DFT results

Sc2FeCuCo4C2 (space group I4/mmm) / AM05 / cell volume per atom: 10.9 Å³ per atom
AuNaICl (space group R3m, No. 160) / PBEsol / electron band mass: 0.45 m₀
ZnVNb4 (space group Amm2, No. 38) / r2SCAN / computed band gap: 0.00 eV
Ru2ZrHfSb2 (space group P-4m2, No. 115), +1.2% uniaxial strain parallel to [110] / r2SCAN / lowest zone-center optical phonon frequency (negative if imaginary): 86.33 1/cm
zircon-type lanthanum orthovanadate, at p = 3 GPa / r2SCAN / lowest zone-center optical phonon frequency (negative if imaginary): 56.66 1/cm / ε_∞ (isotropic average): 3.965 / n_∞ (orientational average): 1.991 / linear birefringence (e-ray index minus o-ray index): 0.198
InScSe2 (space group P63/mmc, No. 194) / PET-OMat-S (machine-learned potential) (remark: without LO-TO splitting) / highest-frequency Γ mode without LO–TO splitting: 278 1/cm
LaAgMo2O8 (silver lanthanum double molybdate) (space group I-4, No. 82), +1.5% (001) biaxial strain / PBEsol / cell volume per atom: 13.8 Å³ per atom
AlSc2YN4 (space group Pm, No. 6) / SevenNet-l3i5 (machine-learned potential) / heat of formation: -1.56 eV atom⁻¹
Zn3Ti2Hf (space group P-3m1, No. 164) / PBEsol / heat of formation: -0.20 eV atom⁻¹
Bi2Sr2S5 (space group C2/m, No. 12) / PBEsol / heat of formation: -1.12 eV atom⁻¹
Al4NiCuIr2 (space group C222, No. 21) / HSE06 (remark: without LO-TO splitting) / highest-frequency Γ mode without LO–TO splitting: 511 1/cm
B3P2Sb (space group P3m1) / HSE06 / cell volume per atom: 13.6 Å³ per atom
In4Ca2SO7 (space group R3m, No. 160) / r2SCAN / heat of formation: -2.07 eV atom⁻¹
Au2HgGeS2Te2 (space group C2), on the lattice of Ag2HgGeS2Te2 / LC-ωPBE / computed band gap: 5.98 eV
Y6O (space group P-31m, No. 162) / PBEsol / N(E) within ~0.2 eV of E_F: 1.400 states/eV per atom / G_Hill: 31.18 GPa / isotropic Young's modulus in the Voigt–Reuss–Hill (VRH) scheme: 78.40 GPa / elastic stiffness coefficient c11: 96.79 GPa / elastic stiffness coefficient c12: 35.22 GPa / elastic stiffness coefficient c13: 30.05 GPa
KAlS2 (space group I-42d) / rev-vdW-DF2 / electron band mass: 0.31 m₀
PbSr4S5 (space group I4/mmm, No. 139) / r2SCAN / electron band mass: 0.24 m₀
SrBaAsI (space group R3m, No. 160), +1.6% (11-20) biaxial strain / HSE06 / lowest zone-center optical phonon frequency (negative if imaginary): 43.60 1/cm
W2NbVC2 (space group Pm, No. 6), lattice fixed to that of TaNbW2C2 / PBEsol / electron-phonon coupling constant λ: 0.331 / electron mean free path at 300 K: 7.881 nm
Pb2CdS2Se (space group Cm), +1% biaxial strain in the (001) plane / r2SCAN (remark: without LO-TO splitting) / highest-frequency Γ mode without LO–TO splitting: 257 1/cm
Au2Mn (space group I4/mmm, No. 139) / PBEsol / N(E) within ~0.2 eV of E_F: 0.312 states/eV per atom / mean Fermi velocity ⟨v_F⟩: 8.051 10⁵ m/s / spin polarization near E_F: -0.97 % / maximum spin magnetic moment on a single atom: 3.867 Bohr magnetons [experiment: ordered moment 3.04 μB (tetragonal, for Mn, 290 K)]
B3N2P (space group I-4m2, No. 119), -0.75% (110) biaxial strain / PBEsol (remark: without LO-TO splitting) / highest-frequency Γ mode without LO–TO splitting: 1046 1/cm
Hg6S5Se (space group P31m, No. 157) / Stillinger-Weber (force field) (remark: without LO-TO splitting) / highest-frequency Γ mode without LO–TO splitting: 347 1/cm
Sr2Al2Si2P5N (space group P1) / PBEsol (remark: doubtful) / ε(0): 15.6
K2LuInO4 (space group P2/m) / r2SCANh / computed band gap: 3.94 eV
Mg4PbSeTe4 (space group I4/mmm, No. 139), at p = 6 GPa / vdW-DF-cx / cell volume per atom: 24.2 Å³ per atom
CdMgC2N4 (space group R-3m, No. 166), SL with (m, n) = (1, 1) / MS2 / electron band mass: 0.64 m₀
ScNaSe2 (space group R-3m, No. 166) / LAK / heat of formation: -1.77 eV atom⁻¹
Hg3S2Se (space group P31m, No. 157) / PBEsol / K_0: 57 GPa
Cu4ZrLi (space group F-43m, No. 216), under +4.5% shear between [110] and [001] / r2SCAN (remark: without LO-TO splitting) / highest-frequency Γ mode without LO–TO splitting: 374 1/cm
YSi (space group P21/m) / LDA / cell volume per atom: 20.6 Å³ per atom
A15 Nb3Sn (space group Pm-3n), +2% uniaxial strain along [111], other dimensions held / MACE-MPA-0 (machine-learned potential) (remark: without LO-TO splitting) / highest-frequency Γ mode without LO–TO splitting: 137 1/cm